Q: What does PBE0-D3(BJ) give for the gas-phase reaction In(NEt2)3 + NH3 → In(NH2)(NEt2)2 + HNEt2 (remark: not checked against measurements)?
A: The heat of reaction at 298 K (ΔH, negative if exothermic) is -1.0 kJ mol⁻¹ and the ΔS_rxn at 298 K and 1 bar is 47 J/(mol K).

Q: What does PBE0-D3(BJ)//ωB97X-D3(BJ) give for the formation of Ti(N(CH3)2)3(SiH3) and HN(CH3)2 from Ti(N(CH3)2)4 and SiH4 in the gas phase (remark: not checked against measurements)?
A: The heat of reaction ΔH at 298 K is 70.2 kJ mol⁻¹.